Computed values

We ran HSE06 on BaCa2La [No. 123] (remark: doubtful: it includes the strain energy of another functional's geometry) and found that its E_f is 0.08 eV atom⁻¹.

We ran MACE-MPA-0 (machine-learned potential) on AgBa2CCo [No. 123] and found that its G_VRH is 17.35 GPa, its E_Hill is 45.99 GPa, its elastic stiffness coefficient c11 is 81.66 GPa, its elastic stiffness coefficient c12 is 16.02 GPa, its elastic stiffness coefficient c13 is 11.67 GPa and its elastic stiffness coefficient c33 is 170.1 GPa.